Computed values

m-hafnium dioxide, silver in an interstitial position (Ag_i), spin magnetic moments of 0 and 1 μB in charge states +3 and +2, respectively / DD-r2SCAN (remark: such values missed their lab check) / emission width at 0 K (electron capture at charge +3): 0.62 eV
alpha-aluminium oxide, rhodium in an interstitial position (Rh_i), spin magnetic moments of 2 and 1 μB in charge states +1 and 0, respectively / DD-r2SCAN (remark: such values missed their lab check) / emission width at 0 K (electron capture at charge +1): 0.54 eV / emission width at 0 K (hole capture at charge 0): 0.67 eV
hafnium zirconate (HfZrO4) [Pc, no. 7], oxygen vacancy defect (VO), O site, CN = 2 Hf + 1 Zr, ⟨d⟩ = 2.11 Å, M = 0 μB (q = +2) and 1 μB (q = +1) / DD-r2SCAN (remark: such values missed their lab check) / emission width at 0 K (electron capture at charge +2): 0.50 eV
beta-trisilicon tetranitride [P6_3/m, no. 176], antimony substituting for nitrogen (SbN), N site in a shell of 3 Si, mean radius 1.74 Å, charge states +2 and +1 with net moments of 0 μB and 1 μB respectively, the +2 state being metastable / HSE06 hybrid DFT (remark: it has rearranged away from the named sites; one charge is never the lowest (negative U); such values missed their lab check) / emission width at 0 K (electron capture at charge +2): 0.56 eV
β-gallia, nitrogen substituting for oxygen (NO), O site in a shell of 3 Ga, mean radius 1.87 Å, charge states 0 and -1 with net moments of 1 μB and 0 μB respectively, the -1 state being metastable / DD-r2SCAN (remark: the host also self-traps holes; such values missed their lab check) / emission width at 0 K (hole capture at charge -1): 0.57 eV
elemental silicon-I, carbon-arsenic pair (C_i–As_Si), spin magnetic moments of 1 and 0 μB in charge states 0 and -1, respectively / HISS (remark: it has rearranged away from the named sites; such values missed their lab check) / emission width at 0 K (electron capture at charge 0): 0.15 eV / emission width at 0 K (hole capture at charge -1): 0.16 eV
4H-SiC [P63mc], Co on Si's site, on the hexagonal site of Si, net spin 3 μB at charge 0 and 4 μB at charge -1, in a metastable form at charge 0 / DD-r2SCAN (remark: the spin is unsure; such values missed their lab check) / emission width at 0 K (electron capture at charge 0): 0.36 eV / emission width at 0 K (hole capture at charge -1): 0.32 eV
zincblende SiGe [F-43m, no. 216], cobalt in an interstitial position (Co_i), ordered-alloy cell, N↑ − N↓ equivalent to 2 μB with defect charge +1 and 3 μB with defect charge 0 / DD-r2SCAN (remark: such values missed their lab check) / emission width at 0 K (electron capture at charge +1): 0.05 eV / emission width at 0 K (hole capture at charge 0): 0.05 eV
monoclinic zirconium oxide, tellurium substituting for oxygen (TeO), O site in a shell of 4 Zr, mean radius 2.21 Å, charge states +5 and +4 with net moments of 1 μB and 0 μB respectively, the +4 state being metastable / HISS (remark: it has rearranged away from the named sites; one charge is never the lowest (negative U); an unsure charge correction; the host also self-traps holes; such values missed their lab check) / emission width at 0 K (hole capture at charge +4): 0.45 eV
quartz (silicon dioxide) [P3_221, no. 154], hydrogen-arsenic pair (H_i–As_Si), total magnetization (μB): 1 for q = -1, 0 for q = -2, metastable minimum for q = -1 / HSE06 hybrid DFT (remark: one charge is never the lowest (negative U); the pair isn't bound at some charges; such values missed their lab check) / emission width at 0 K (hole capture at charge -2): 0.62 eV
hexagonal gallium(III) nitride, rhodium in an interstitial position (Rh_i), total magnetization (μB): 1 for q = 0, 0 for q = -1, metastable minimum for q = 0 / HISS (remark: such values missed their lab check) / emission width at 0 K (hole capture at charge -1): 0.31 eV
diamond-cubic germanium [Fd-3m, no. 227], zinc in an interstitial position (Zn_i), spin magnetic moments of 0 and 1 μB in charge states +2 and +1, respectively / HISS (remark: such values missed their lab check) / emission width at 0 K (electron capture at charge +2): 0.04 eV / emission width at 0 K (hole capture at charge +1): 0.04 eV
indium gallium zinc oxide (InGaZnO4) [P2/m, no. 10], hydrogen-tungsten pair (H_i–W_In), ordered-cation cell, In site, coordination number 6 (O), d_avg = 2.19 Å, M = 1 μB (q = +3), M = 2 μB (q = +2) / DD-r2SCAN (remark: the pair isn't bound at some charges; such values missed their lab check) / emission width at 0 K (hole capture at charge +2): 0.50 eV
bixbyite In2O3 [Ia-3], Mo on In's site, on the In site with 6 O neighbours at a mean 2.19 Å, net spin 0 μB at charge +3 and 1 μB at charge +2 / HISS (remark: such values missed their lab check) / emission width at 0 K (electron capture at charge +3): 0.54 eV
w-aluminium nitride, vacancy-beryllium pair (VAl–BeAl), spin magnetic moments of 0 and 1 μB in charge states 0 and -1, respectively / HSE06 hybrid DFT (remark: the spin is unsure; may be a broken-symmetry spin state; such values missed their lab check) / emission width at 0 K (electron capture at charge 0): 0.42 eV / emission width at 0 K (hole capture at charge -1): 0.53 eV